Simulation summary

| Compound | Case | Theory | Remark | ε(+1/0) − E_VBM (monolayer WS2) [eV] |
|---|---|---|---|---|
| O vacancy with 2 La in place of 2 Hf beside it near the interface of amorphous HfO2 on monolayer WS2 | 1.1 Å into the a-HfO2 from interface 1 | HISS | one site in one model; one charge is only metastable; a nearby site is lower; a lower state of another sort isn't counted; the same calculation in HSE06 missed its lab check | -0.62 |